With vdW-DF-C09, we obtain for LaZn₃ (space group Pmmn) a DOS near EF (about ±0.2 eV) of 0.713 states/eV per atom.
Calculations on ordered Sr₀.₅Ca₀.₅Cl₂ (space group P4/nmm) (periodic 2/2 multilayer) with PBEsol yield a ΔHf of -2.50 eV/atom.
Calculations on YCd₅ (space group F4̄3m) with HSE06 yield a volume per atom of 23.6 A^3/atom.
With PBEsol, we obtain for MgZnO2 (space group P-6m2) (+1% biaxial strain in the (10-10) plane) a strain energy of 0.898 meV atom⁻¹ and a mean in-plane stress (negative in compression) of 1.608 GPa.